Calculated properties

Compound; Symmetry; Theory; Result
Rh3Mg2Sc(10-13) slab; P-3m1, #164; r2SCAN meta-GGA; vacuum work function 4.12 eV
Be8Cu3Co; R3m, #160; r2SCAN meta-GGA; volume per atom 8.7 Å^3/atom